First-principles data

N at the Σ13 (510)[001] STGB in fcc Cu, 1 solute atom per 0.98 nm² | RPBE (remark: the same calculation in r2SCAN missed its lab check) | segregation energy at the most stable site, relative to an interstitial site in bulk Cu (negative = favorable segregation): -0.84 eV